Calculated properties

[DFT-r2SCAN] PbNi6Co [P4/nmm, No. 129]: ρ = 9.74 g/cm3, energy above the convex hull of competing phases = 63 meV atom⁻¹, cohesive energy = 4.38 eV atom⁻¹, N(EF) = 1.07 per eV per atom
[r²SCAN+rVV10] (001) HfLi2Te3 surface [C2/m, No. 12]: valence band maximum below the vacuum level = 3.90 eV
[the study of a defect (r²SCAN+rVV10, against HSE06's band edges)] Sn3As2Te2S4 [R-3m, No. 166], hydrogen interstitial defect (H_i): ΔEf of the defect at midgap under optimal growth conditions for its formation = 1.04 eV
[r²SCAN+rVV10] gamma-CuI [F-43m], (100) surface: valence band maximum below the vacuum level = 5.21 eV [measured: CuI (F-43m): ionisation energy = 5.2 eV]
[DFT-r2SCAN] YCu3Au2 [R3m], (11-23) surface: surface energy = 1.42 J m-2
[vdW-DF3-opt2] Tl2Ge2S3 [R-3m, No. 166]: volume per atom = 24.0 Å^3/atom
[learned potential, on a structure that it relaxed and DFT didn't] (001) W3Si surface [P4/nmm, No. 129]: H adsorption energy from a machine-learned potential (geometry optimized with that potential, not DFT) = -0.46 eV
[the study of adsorption in BEEF-vdW (on RPBE's structures)] (0001) Ta8RbC4Se8 surface [R3m, No. 160]: standard deviation of the oxygen adsorption energy over the BEEF-vdW ensemble = 0.13 eV
[DFT-r2SCAN] (001) Ta3O2 surface [P4/mmm, No. 123]: surface energy = 1.75 J m-2
[r²SCAN+rVV10] Mg3Ca3Te2O12 [P1, No. 1]: shear modulus G = 80 GPa, E = 202 GPa
[DFT-r2SCAN] CuGe2N3 [Cmc2_1, No. 36]: volume per atom = 12.2 Å^3/atom
[r²SCAN+rVV10] Zn6CdSi42P6 [P-31m, No. 162]: magnetic moment = 0.00 μB per atom
[DFT-r2SCAN] HgMgSrAs2 [P3m1, No. 156]: magnetic moment = 0.00 μB per atom
[r²SCANh] ErCa3LiO5 [C2, No. 5]: volume per atom = 13.0 Å^3/atom
[DFT-HSE06] Mg3Bi2O6 [C2/m, No. 12]: theoretical min. direct gap = 3.80 eV
[DFT-r2SCAN] Ga8Pd3Tb3 [Cmcm, No. 63] (remark: 4f moments left out): magnetic moment = 0.00 μB per atom